Task: estimate the PBEsol result for a neutral platinum vacancy in NiPtF6 (space group R-3) (32-atom simulation cell, with respect to the elemental phases) (remark: doubtful).
Answer: formation enthalpy 4.78 eV

Q: What does optB88-vdW give for a two-dimensional crystal of ordered In0.5Ga0.5Se0.5Te0.5 (space group Cm) (thickness 1 layer) (remark: doubtful)?
A: The ionization energy is 5.62 eV.

Task: estimate the PET-OMat-S (machine-learned potential) result for selenium-site bromine (site 1 of 2) in ordered SnS0.75Se0.5Te0.75 (space group Pm) (1 in every 4 substituted) (remark: doubtful: it includes the strain energy of another functional's geometry).
Answer: substitution energy E_sub -0.60 eV

Task: estimate the LDA result for a neutral Mo-on-Se antisite in a sheet of MoSeTe (36-atom cell).
Answer: net spin magnetization integrated over the cell 2 μ_B and maximum local spin moment 1.312 μ_B